Computed values

[r2SCAN (VASP, relaxed)] B for Si in plane 1 (site 1, with 2 Ge and 2 Si as neighbours) at a contact of amorphous Ti0.50(Si,Ge)0.50 on Si0.5Ge0.5, sample 13: impurity segregation energy from the bulk = -0.429 eV, ΦBn shift = 0.0505 eV, volume increase due to the dopant = -11.2 Å3
[PET-MAD (a learned potential)] Σ3(111) grain boundary in Ir with S at interstitial site 1: GB segregation energy E_seg per defect = -0.599 eV, excess free volume = 1.65 angstrom
[OrbMol (a learned potential, on PBE0 structures)] the insertion of CF(OCH3) into H3Si-AsH2: complex binding energy = 10.13 kJ mol⁻¹, energy barrier of the insertion reaction = 55.35 kJ mol⁻¹, reaction energy ΔE = -121.62 kJ mol⁻¹
[PET-MAD (a learned potential)] oxygen on a monolayer of Pd on Rh on Ru(0001): E_ads(O) at 1/4 ML = -1.91 eV, differential adsorption energy of oxygen on going from 1/4 to 1/2 monolayer = -1.19 eV, adsorption energy E_ads of the O added between 1/2 and 1 ML = 0.201 eV, perpendicular O vibrational frequency at 1/4 ML = 471 cm^-1
[LDA (SIESTA, on a learned potential's structure, single-ζ)] Cu Σ5(210) GB with interstitial C (site 2) and substitutional S (large-volume site): RA = 0.8013 fΩ m²
[r2SCAN (VASP, relaxed)] Se migration along Si⁴⁺–O–Al (Al substituting for Si⁴⁺) in amorphous SiO2 (model B, across site 2, Si–O–Si angle 117°): energy difference for the hop (final minus initial) = -1.41 eV, Em = 0.131 eV
[PET-MAD (a learned potential)] Li migration along Si²⁺-O-Si⁴⁺ at the Si(001)/SiO2 interface (model A, across site 3, Si-O-Si angle 126°): ΔEf referenced to the same atom in the Si crystal = -0.942 eV, Em = 0.0436 eV
[r²SCAN] As-for-Si substitution at plane 2, site 1 (4-fold coordinated by Si) in a-Ti0.33Si0.67-on-Si contact sample 2: volume increase due to the dopant = 0.565 Å3, energy retained once the dopant has been removed = 9e-05 eV, absolute residual ΔV after dopant removal = 0.60 Å3
[PET-MAD (a learned potential)] a Σ13(320) grain boundary in Ir with Cl in hole 1: GB segregation energy E_seg per defect = -2.42 eV, excess free volume = 1.03 angstrom
[r2SCAN (our DFT code, on a learned potential's structure, mesh ang: 32)] Σ3(112) twin boundary in copper with sulfur replacing the host atom at the small-volume site in a 2-fold supercell: GB segregation energy E_seg per defect = -0.448 eV
[PET-MAD (a learned potential)] Ge migration along the Si⁰-Si¹⁺-O path at the Si(111)/SiO2 interface (model A, entry 19: Si-Si bond length 2.30 Å, Si-O-Si bond angle 135°): ΔEf referenced to the same atom in the Si crystal = 0.408 eV, Em = 2.71 eV
[the mean of r2SCAN and BEEF-vdW] oxygen on Ag(111) at -4% strain: E_ads(O) at 1/4 ML = -0.158 eV, differential adsorption energy of oxygen on going from 1/4 to 1/2 monolayer = 0.826 eV, adsorption energy E_ads of the O added between 1/2 and 1 ML = 1.76 eV, ΔΦ at 1/4 ML = 1.65 eV, perpendicular O vibrational frequency at 1/4 ML = 398 cm^-1, energy of surface–subsurface layer interchange in the presence of chemisorbed O = 0.00 eV per atom
[a tunnelling model on HSE06 (our DFT code, unrelaxed)] In-for-Si substitution at plane 2, site 3 (4-fold coordinated by Si) in a-Ti0.33Si0.67-on-Si contact sample 4: log₁₀ of contact resistivity ρc in Ω-cm² = -9.30
[PET-MAD (a learned potential)] oxygen on Pd(111), after 30 L of O2 at 200 K: differential adsorption energy of atomic oxygen at the coverage reached = -0.945 eV, E_ads,avg(O) = -1.72 eV
[PET-MAD (a learned potential)] Mo Σ13(320) GB with interstitial C at site 1: GB segregation energy E_seg per defect = -1.67 eV, EGB = 0.937 J m⁻², excess free volume = 0.211 angstrom
[r2SCAN (VASP, relaxed)] Se-for-Si substitution at plane 1, site 1 (4-fold coordinated by Si) in a-Ni0.50Si0.50-on-Si contact sample 3: impurity segregation energy from the bulk = -1.52 eV, ΦBn shift = -0.633 eV, volume increase due to the dopant = 5.57 Å3
[PET-MAD (a learned potential)] C diffusion via CH2–Si⁴⁺–CH2 (CH2 on O sites) around site 29 in Si(110)/SiO2 interface model D (∠Si–O–Si = 158° and 144°): energy difference for the hop (final minus initial) = -0.178 eV, Em = 3.09 eV
[kinetic Monte Carlo on BEEF-vdW (VASP)] O/Mo(110) after exposure to 20 L of O2 at 450 K: oxygen coverage θO = 0.78 ML
[PET-MAD (a learned potential)] O/Rh(111) after exposure to 10 L of O2 at 450 K: differential adsorption energy of atomic oxygen at the coverage reached = -2.03 eV, E_ads,avg(O) = -2.55 eV
[a tunnelling model on HSE06 + spin-orbit coupling] Sb for Si in plane 1 (site 1, with 4 Si as neighbours) at a contact of amorphous Ni0.50Si0.50 on Si, sample 3: log₁₀ of contact resistivity ρc in Ω-cm² = -8.97
[r2SCAN (VASP, relaxed)] P-for-Si substitution at plane 2, site 1 (4-fold coordinated by Si) in a-Ti0.50Si0.50-on-Si contact sample 14: impurity segregation energy from the bulk = -0.672 eV, ΦBn shift = -0.101 eV, volume increase due to the dopant = -0.510 Å3
[PET-MAD (a learned potential, grain ang: 16, relaxed ang: 12)] Cu Σ9(221) grain boundary with O at interstitial site 1 (3× supercell): GB segregation energy E_seg per defect = -0.918 eV, excess free volume = 0.340 angstrom
[a tunnelling model on HSE06 + spin-orbit coupling] Si-site Se at the junction of amorphous Ti0.33(Si,Ge)0.67 with Si0.5Ge0.5 (sample no. 4, layer 3, site no. 2, local environment: 1 Ge, 3 Si): log₁₀ of contact resistivity ρc in Ω-cm² = -9.18
[r2SCAN (our DFT code, free layers: 2, layers: 4)] atomic oxygen on the Ti monolayer supported on Ir(111) at a strain of +8%: E_ads(O) at 1/4 ML = -7.16 eV, perpendicular O vibrational frequency at 1/4 ML = 463 cm^-1